Formula & Symmetry & Functional & Result \\
\hline
Ag₃F₄ & I4/mmm & r²SCAN & ⟨V_Bader⟩(Ag) 16.5 Å3; ⟨V_Bader⟩(F) 13.4 Å3 \\
NiNa₂Br₄ & Cmmm & r2SCAN+U+rVV10 & ⟨V_Bader⟩(Na) 9.2 Å3; ⟨V_Bader⟩(Ni) 11.7 Å3; ⟨V_Bader⟩(Br) 37.4 Å3 \\
NiCo₂Ti₃P₆O₂₄ & R3 & r2SCAN+U & ⟨V_Bader⟩(Ni) 8.5 Å3; ⟨V_Bader⟩(Co) 10.7 Å3; ⟨V_Bader⟩(Ti) 6.8 Å3; ⟨V_Bader⟩(P) 2.8 Å3; ⟨V_Bader⟩(O) 15.0 Å3 \\
Al₂₄Pt₉La₄ & P-1 & r²SCAN & ⟨V_Bader⟩(La) 21.2 Å3; ⟨V_Bader⟩(Pt) 37.4 Å3; ⟨V_Bader⟩(Al) 9.2 Å3 \\
LiVPt6 & P4/mmm & r²SCAN & ⟨V_Bader⟩(Li) 3.0 Å3; ⟨V_Bader⟩(V) 8.8 Å3; ⟨V_Bader⟩(Pt) 17.3 Å3 \\
pyrochlore erbium ruthenate & - & r²SCAN & ⟨V_Bader⟩(Er) 12.2 Å3; ⟨V_Bader⟩(Ru) 11.1 Å3; ⟨V_Bader⟩(O) 11.6 Å3 \\
ScErS₃ & Pnma & r²SCAN & ⟨V_Bader⟩(Er) 15.1 Å3; ⟨V_Bader⟩(Sc) 9.8 Å3; ⟨V_Bader⟩(S) 26.6 Å3 \\
C₁₈H₁₇N₃O₂ & P-1 & r2SCAN+rVV10 & ⟨V_Bader⟩(C) 10.2 Å3; ⟨V_Bader⟩(H) 6.5 Å3; ⟨V_Bader⟩(O) 16.3 Å3; ⟨V_Bader⟩(N) 12.0 Å3 \\
AlCu₅Pd₄ & P-1 & r²SCAN & ⟨V_Bader⟩(Pd) 16.7 Å3; ⟨V_Bader⟩(Cu) 11.5 Å3; ⟨V_Bader⟩(Al) 6.2 Å3 \\
InPtF₇ & P2₁/c & r²SCAN & ⟨V_Bader⟩(Pt) 12.1 Å3; ⟨V_Bader⟩(In) 10.6 Å3; ⟨V_Bader⟩(F) 12.9 Å3 \\
Rh₅Sc₆Si & Cmmm & r²SCAN & ⟨V_Bader⟩(Sc) 10.2 Å3; ⟨V_Bader⟩(Rh) 23.4 Å3; ⟨V_Bader⟩(Si) 22.9 Å3 \\
Sc4SbTe3 & I4/mmm & r2SCAN+rVV10 & ⟨V_Bader⟩(Sc) 12.5 Å3; ⟨V_Bader⟩(Sb) 38.5 Å3; ⟨V_Bader⟩(Te) 37.7 Å3 \\
Th₂Te₃O₁₁ & P2₁/c & r²SCAN & ⟨V_Bader⟩(Th) 17.0 Å3; ⟨V_Bader⟩(Te) 14.3 Å3; ⟨V_Bader⟩(O) 13.0 Å3 \\
PtNi₆Ca₃C₂ & R-3m & r²SCAN & ⟨V_Bader⟩(Ca) 12.5 Å3; ⟨V_Bader⟩(Ni) 13.5 Å3; ⟨V_Bader⟩(Pt) 24.8 Å3; ⟨V_Bader⟩(C) 8.7 Å3 \\
BaNdCuO₅B & P4bm & r2SCAN+U & ⟨V_Bader⟩(Ba) 22.2 Å3; ⟨V_Bader⟩(Nd) 15.6 Å3; ⟨V_Bader⟩(Cu) 9.8 Å3; ⟨V_Bader⟩(B) 1.4 Å3; ⟨V_Bader⟩(O) 13.1 Å3 \\
PdFe₄Nb & F-43m & r²SCAN & ⟨V_Bader⟩(Nb) 14.1 Å3; ⟨V_Bader⟩(Fe) 12.0 Å3; ⟨V_Bader⟩(Pd) 17.4 Å3 \\
C15 Laves phase Rh₂Ce & - & r²SCAN & ⟨V_Bader⟩(Ce) 18.6 Å3; ⟨V_Bader⟩(Rh) 17.7 Å3 \\
Ni6ZnAl8 & R-3 & r²SCAN & ⟨V_Bader⟩(Ni) 21.7 Å3; ⟨V_Bader⟩(Zn) 12.9 Å3; ⟨V_Bader⟩(Al) 7.4 Å3 \\
VSnTl₂Br₆ & P2₁/c & r2SCAN+U+rVV10 & ⟨V_Bader⟩(Tl) 30.9 Å3; ⟨V_Bader⟩(Sn) 22.8 Å3; ⟨V_Bader⟩(V) 12.5 Å3; ⟨V_Bader⟩(Br) 35.3 Å3 \\
RuLa₅Ge₂ & Pbam & r²SCAN & ⟨V_Bader⟩(La) 25.7 Å3; ⟨V_Bader⟩(Ru) 31.8 Å3; ⟨V_Bader⟩(Ge) 35.3 Å3 \\
hcp lithium & - & r²SCAN & ⟨V_Bader⟩(Li) 5.0 Å3 \\
Al₂Co₇La₃ & R-3m & r²SCAN & ⟨V_Bader⟩(La) 20.3 Å3; ⟨V_Bader⟩(Co) 16.7 Å3; ⟨V_Bader⟩(Al) 9.2 Å3 \\
Zn₂Au₄ScY & R-3m & r²SCAN & ⟨V_Bader⟩(Y) 14.5 Å3; ⟨V_Bader⟩(Sc) 10.3 Å3; ⟨V_Bader⟩(Au) 24.1 Å3; ⟨V_Bader⟩(Zn) 13.9 Å3 \\
IrBr₂Cl₂ & P2/m & r2SCAN+rVV10 & ⟨V_Bader⟩(Ir) 15.1 Å3; ⟨V_Bader⟩(Br) 28.7 Å3; ⟨V_Bader⟩(Cl) 24.8 Å3 \\
ScNd₂Si₂ & P4/mbm & r²SCAN & ⟨V_Bader⟩(Nd) 22.5 Å3; ⟨V_Bader⟩(Sc) 18.7 Å3; ⟨V_Bader⟩(Si) 28.6 Å3 \\
Ta2RuB2 & P4/mbm & r²SCAN & ⟨V_Bader⟩(Ta) 12.0 Å3; ⟨V_Bader⟩(Ru) 15.5 Å3; ⟨V_Bader⟩(B) 9.7 Å3 \\
La2GaTe & P4/mmm & r2SCAN+rVV10 & ⟨V_Bader⟩(La) 25.7 Å3; ⟨V_Bader⟩(Ga) 37.5 Å3; ⟨V_Bader⟩(Te) 40.8 Å3 \\
W₃V₈Zr & P3m1 & r²SCAN & ⟨V_Bader⟩(Zr) 13.7 Å3; ⟨V_Bader⟩(V) 12.4 Å3; ⟨V_Bader⟩(W) 21.0 Å3 \\
AgSO₄·H₂O & P-1 & r²SCAN & ⟨V_Bader⟩(Ag) 16.4 Å3; ⟨V_Bader⟩(H) 1.6 Å3; ⟨V_Bader⟩(S) 3.6 Å3; ⟨V_Bader⟩(O) 15.5 Å3 \\
Ir₄VMg₃ & P4/mmm & r²SCAN & ⟨V_Bader⟩(Mg) 4.7 Å3; ⟨V_Bader⟩(V) 8.8 Å3; ⟨V_Bader⟩(Ir) 22.9 Å3 \\
C₆H₄BCl₃N₂Se & C2/m & r2SCAN+rVV10 & ⟨V_Bader⟩(C) 10.4 Å3; ⟨V_Bader⟩(H) 6.1 Å3; ⟨V_Bader⟩(B) 2.1 Å3; ⟨V_Bader⟩(N) 14.3 Å3; ⟨V_Bader⟩(Se) 21.9 Å3; ⟨V_Bader⟩(Cl) 30.1 Å3 \\
Ir₂DySi₂ & I4/mmm & r²SCAN & ⟨V_Bader⟩(Dy) 15.4 Å3; ⟨V_Bader⟩(Ir) 21.3 Å3; ⟨V_Bader⟩(Si) 11.8 Å3 \\